optB86b-vdW run on trigonal In3Pd2 [P-3m1, trigonal], (0001) in-plane biaxial strain of -0.8% finished: DOS within ~0.2 eV of E_F = 0.302 states/eV per atom
BEEF-vdW run on double perovskite AlO6Sr2Ta [Fm-3m, cubic], ε_[001] = +1.2%, uniaxial finished: energy difference ΔE with respect to the unstrained lattice = 1.055 meV per atom, uniaxial stress (+ tensile, − compressive) = 2.432 GPa